Computed values

Compound & Symmetry & Case & Method & Remark & Result \\
\hline
Ba3Bi2(PO4)4 & C2/c, monoclinic & (310)-oriented surface & DFT (r2SCAN) & - & surface energy 0.5 J m⁻² \\
LiTi3O6 & Cm, monoclinic & - & DFT (r2SCAN) & the magnetic order is undecided & maximum on-site magnetic moment 0.29 μ_B; magnetisation μ0M 0.11 T; abs(P(EF)) 100 %; energy gain of the FM state over the most stable alternative spin configuration 1 meV per magnetic atom \\
Ag2HgSnSe3S & Cm, monoclinic & (010)-oriented surface & DFT (r2SCAN) & - & adsorption energy of intact H2 (r²SCAN) -0.06 eV \\
Pb3(BO3)2 & C2/m, monoclinic & - & r²SCAN+rVV10 & - & STH level depth 1.03 eV; self-trapped hole (STH) binding energy 0.373 eV \\
ZrVGe & I4/mmm & - & DFT (r2SCAN) & - & B0 132 GPa \\
SrSnO3 & R-3 & - & DFT (r2SCAN) & - & shear modulus of elasticity 50 GPa; E 132 GPa \\
Sr4Co3O10 & P21/c, monoclinic & - & DFT (r2SCAN) & - & B0 115 GPa \\
scheelite-type sodium pertechnetate & I41/a, tetragonal & (101)-oriented surface, atoms: as cut, against: water & r²SCAN+rVV10 & - & semilocal IP 6.12 eV; depth of the conduction band minimum below the vacuum level in semilocal DFT 3.05 eV \\